monoclinic HfO2 (space group P21/c), Mg on Hf's site next to W on Hf's site, charge -1, spin 1/2, about C1 symmetry, nucleus: Hf with 7 O at 2.04 to 2.23 Å, 3.42 Å from the atom with the most spin by HSE06 hybrid DFT (remark: hardly checked against measurements for such a metal; the isotropic part lacks core polarization) -> isotropic component of the ¹⁷⁷Hf hyperfine tensor 22.5 MHz, axial part (A∥ − A_iso)/2 of the ¹⁷⁷Hf hyperfine tensor 0.83 MHz